Formula & Space group & System & Functional & Remark & Result & measured \\
\hline
Sc2MnS3 & Immm & - & GGA-PBEsol & not the ground state & density of states within about 0.4 eV of the Fermi level 0.506 states/eV per atom; spin polarisation near the Fermi level -20.06 %; largest spin moment on one atom 3.904 μB; Drude plasma energy (mean over directions) 4.687 eV; resistivity times mean free path, ρλ (mean over directions) 12.37 10⁻¹⁶ Ω m²; energy of mixing from ScS and MnS in the Fm-3m structure -3.281 meV/atom & - \\
Sr$_{2}$PdO$_{3}$ & Immm & (001) surface plane, 19.1 Å thick layer & r2SCAN meta-GGA & - & mean distance to the nearest neighbour 2.184 Å; distance between the film's outermost nuclei 16.92 Å; shortest distance between two atoms 2.003 Å & - \\
TaTi$_{3}$Si$_{2}$Ge$_{2}$ & Pmmm & neutral missing Ti atom (site 1 of 3), 32-atom supercell & GGA-PBE & - & mean outward shift of the defect site's first shell of neighbours -0.030 Å; largest shift of a host atom 0.127 Å & - \\
rock-salt TaC & Fm-3m & - & r2SCAN meta-GGA & - & calculated band gap 0.00 eV & - \\
Al$_{4}$PAs$_{2}$Sb & Pm & Ge atom occupying an As lattice site (site 1 of 2), dopant: Ge, 12.5% & GGA-PBEsol & - & lattice constant a 6.698 Å; lattice constant b 3.997 Å; lattice constant c 7.083 Å; mean distance from the doped site to its 4 nearest neighbours 2.439 Å; change in volume per atom -0.010 % & - \\
Sc$_{2}$SeTe$_{2}$ & - & neutral antisite Te on the Se sublattice in a sheet, 35-atom cell, chemical potentials of the pure elements & GGA-PBE & doubtful & formation energy 0.89 eV & - \\
Cu3Al2 & C2/m & (001) surface, 4.2 Å film & GGA-PBE & - & density of states within about 0.2 eV of the Fermi level 0.455 states/eV per atom & - \\
Sb2SeTe2 & - & neutral Se vacancy in a sheet, 35-atom cell & GGA-PBEsol & doubtful & electron affinity 4.62 eV & - \\
ordered Ga$_{0.8}$Al$_{0.2}$P & Imm2 & (100) surface plane, 7.8 Å thick layer & r²SCAN+D3(BJ) & doubtful: the k-points may have missed a band edge, or a crossing of bands & electron affinity 4.10 eV & - \\
monoclinic NbInSe2Te2 & No. 10 & iodine-on-tellurium substitution (ITe), dopant: I, 25% & PBE+D3(BJ) & doubtful & lattice constant b 3.773 Å; change in volume per atom 3.235 % & - \\
LuScGeSiO$_{7}$ & P1 & - & MACE-MPA-0 (machine-learned potential) & - & bulk modulus 145 GPa & - \\
VSn$_{2}$PtS$_{8}$ & P2 & 2D form, 1 ML & PBE+D3(BJ) & doubtful: the cell's symmetry or starting geometry may have kept it from a lower structure & mean distance to the nearest neighbour 2.400 Å; height between the outermost atoms 2.979 Å & - \\
LaPd$_{2}$Ge$_{2}$ & I4/mmm & - & rSCAN & - & density of states within about 0.4 eV of the Fermi level 0.533 states/eV per atom & - \\
wurtzite aluminum antimonide & P6$_{3}$mc & (10$\bar{1}$0) surface plane, 7.6 Å thick layer & HSE06@PBE & - & calculated smallest direct gap 1.761 eV & bulk AlSb (phase not stated): smallest direct gap 2.3 eV (298 K, at zone centre) \\
Hf$_{3}$ZrS$_{4}$Te$_{4}$ & Cm & - & PBE+D3(BJ) & - & density 6.848 g/cm³; mean distance to the nearest neighbour 2.647 Å; lattice constant a 26.22 Å; lattice constant b 3.720 Å; lattice constant c 6.475 Å; β of the conventional cell 103.6 ° & - \\
ε-Au$_{3}$In & - & (100) surface plane, 7.0 Å thick layer & PET-OMAD-S (machine-learned potential) & - & surface energy 0.80 J/m2 & - \\